Simulation summary

chalcopyrite CdSnP2 in I-42d, +3% biaxial strain in the (001) plane, other dimensions held / HSEsol / calculated electronic band gap: 0.7 eV [experiment: unstrained CdSnP2 (chalcopyrite, I-42d): band gap = 1.17 eV (298 K, direct)]